Simulation summary

anti-CdI2-type dititanium oxide [P-3m1, No. 164]; r2SCAN+rVV10; formation energy per atom -2.03 eV atom⁻¹
CaTiOF4 [Cc]; r2SCAN; formation energy per atom -3.85 eV atom⁻¹
DyIn2Tl2 [Cmmm, No. 65]; r2SCAN; formation energy per atom -0.31 eV atom⁻¹
ZrOS [P213]; rev-vdW-DF2; formation energy per atom -2.68 eV atom⁻¹